We ran HSE06 on iron substituting for indium in indium phosphide (charge -1, spin 2, about D2d symmetry, nucleus: P with 1 Fe at 2.43 Å and 3 In at 2.54 to 2.55 Å, 2.43 Å from the atom with the most spin, mean of 4 alike) (remark: the isotropic part lacks core polarization) and found that its ³¹P Fermi contact hyperfine constant is 23.4 MHz and its ³¹P anisotropic hyperfine coupling constant b (A∥ = a + 2b) is 1.09 MHz.
When a vacancy–silicon defect pair (V(Ga)–Si(Ga)) in gallium phosphide (charge -1, spin 1/2, about C1 symmetry, nucleus: P with 3 Ga at 2.32 to 2.34 Å, 3.6 Å from the atom with the most spin) is calculated with HSE06 (remark: the isotropic part lacks core polarization), the ³¹P Fermi contact hyperfine constant is 149 MHz and the ³¹P anisotropic hyperfine coupling constant b (A∥ = a + 2b) is 21.5 MHz.